Computed values

rev-vdW-DF2 run on W3MoSe4Te4 (space group No. 156), under biaxial strain of -1% in the (0001) plane finished: mean atomic volume = 23 Å³/atom